aqueous [Pt(SO4)(OH)(H2O)2]⁻, square planar, singlet, ligand bound by 1 sulfuryl O; ligand, in any protonation state: sulfate / B3LYP-D4/C-PCM with no outer waters / bond length from Pt to the ligand's sulfuryl O 2.020 Å / bond length from Pt to hydroxide 1.984 Å / shortest bond length from Pt to water 2.077 Å / longest bond length from Pt to water 2.106 Å